First-principles data

According to DD-RSH-CAM, substitutional Al on the Sb site in BiSbTe3 (space group P2/m) (atomically ordered alloy) has a distance from the Al atom to its nearest neighbour, Te (charge 0) of 2.80 Å and a displacement of the Al atom from the lattice site (charge 0) of 0.17 Å.